DFT results

compound  space group  method  result
Sr2ZrHfO6  P4/mbm  DFT-PBEsol  ΔE vs. I4/m order 0.118 meV atom⁻¹
Sr2HfSnO6  P4/mbm  DFT-PBEsol  ΔE vs. I4/m order 7.088 meV atom⁻¹; maximum zone-centre vibrational frequency of the computational cell 811.5 cm-1